AlSb [Cmcm], +3% uniaxial strain along [010], other dimensions held by PBE -> computed band gap E$_g$ 0.00 eV; vs experimental value: unstrained AlSb (zincblende, F-43m): band gap = 1.62 eV
B2 AlSc by r2SCAN -> N(E) within ~0.2 eV of E$_F$ 0.370 states/eV per atom, average band velocity magnitude at E$_F$ 5.032 10⁵ m/s, Voigt–Reuss–Hill shear modulus 46.37 GPa, polycrystalline Young's modulus (Hill) 117.0 GPa, elastic modulus C$_{11}$ 99.58 GPa, elastic modulus C$_{12}$ 72.68 GPa
Cu2InGaO4 [P-3m1] by SevenNet-l3i5 (machine-learned potential) (remark: without LO-TO splitting) -> ω$_{max}$(Γ) 692 cm^-1
cotunnite-type BaH$_2$, -2.4% uniaxial strain along [100] by optB88-vdW -> strain energy 1.337 meV/atom, uniaxial stress (tension positive) -0.946 GPa